Simulation summary

PBEsol+D3 gives Mg4RbSb3 (P4/mmm) (remark: doubtful: it includes the strain energy of another functional's geometry) a formation energy of -0.48 eV per atom. optB86b-vdW gives MgPb2Ge2S5 (R3m) (remark: doubtful: it includes the strain energy of another functional's geometry) a formation energy of -0.72 eV per atom. r2SCAN+D3(BJ) gives Pd5ScAs (P4/mmm) a formation energy of -0.76 eV per atom. r²SCAN predicts that Ga2Ni2YC (P4/mmm) has a formation energy of -0.35 eV per atom. SCAN gives AlCuRu (P4/nmm) (remark: doubtful: it includes the strain energy of another functional's geometry) a formation energy of -0.37 eV per atom. r2SCAN+SOC gives SnIn (Pm-3m) a formation energy of 0.14 eV per atom. r2SCAN+D3(BJ)+SOC gives SnInPd (P42/mmc) a formation energy of -0.44 eV per atom. MS0 predicts that TaAlO4 (P2/c) has a formation energy of -3.10 eV per atom. MACE-MPA-0 (machine-learned potential) predicts that Sc2AsO (R-3m) has a formation energy of -2.03 eV per atom. LAK gives AlGaPSb (R3m) a formation energy of -0.39 eV per atom. PBEsol+D3(BJ) predicts that CdZnMg2O4 (I-4) (remark: doubtful: it includes the strain energy of another functional's geometry) has a formation energy of -1.94 eV per atom. optPBE-vdW predicts that TiPb2S3Se3 (P3m1) has a formation energy of -0.43 eV per atom. GGA-PBEsol gives InScLuF7 (Amm2) a formation energy of -3.50 eV per atom. WC gives Zn4HgSSe4 (R3m) (remark: doubtful: it includes the strain energy of another functional's geometry) a formation energy of -0.54 eV per atom. LDA gives 1T-Sc2CCl2 a formation energy of -1.80 eV per atom. r2SCAN+D4 gives Cd2ZnSe3 (Cc) (remark: doubtful: it includes the strain energy of another functional's geometry) a formation energy of -0.77 eV per atom. GGA-PBEsol gives Sn3Se4Te2 (P-3m1) (remark: doubtful: it includes the strain energy of another functional's geometry) a formation energy of -0.19 eV per atom. PET-OMAD-S (machine-learned potential) gives Nb2Ti2C3 (R3m) a formation energy of -0.72 eV per atom. SevenNet-0 (machine-learned potential) predicts that CsZn2BO3Cl2 (R32) has a formation energy of -1.90 eV per atom. r²SCAN gives Li5KH4At2 (C222) a formation energy of -0.65 eV per atom. rev-vdW-DF2 predicts that Sn2Pt2La (I4/mmm) (remark: doubtful: it includes the strain energy of another functional's geometry) has a formation energy of -0.81 eV per atom. LDA predicts that CuSrGe (P-6m2) has a formation energy of -0.44 eV per atom. GGA-PBEsol gives ZnBaSi (P63/mmc) a formation energy of -0.40 eV per atom. vdW-DF3-opt2 gives Ga2Sc3YN6 (P2/m) a formation energy of -1.36 eV per atom. rev-vdW-DF2 predicts that HfBaS3 (C2/m) has a formation energy of -2.07 eV per atom. HSE06+D3(BJ) gives Mo2Se3Te (P-6m2) a formation energy of -0.63 eV per atom. r²SCAN predicts that Ag2MgSnCl6 (R3) has a formation energy of -1.21 eV per atom. HSE predicts that LaNa3O3 (Pm-3m) has a formation energy of -2.10 eV per atom. r²SCAN gives Zn2BaSb (P4mm) a formation energy of -0.29 eV per atom. MACE-MPA-0 (machine-learned potential) predicts that Rb3SbTe3 (R3m) has a formation energy of -0.78 eV per atom. SCAN predicts that Ag2SrO2 (P-3m1) has a formation energy of -1.20 eV per atom. GGA-PBEsol gives Pb3CdSe4 (Pm-3m) a formation energy of -0.49 eV per atom.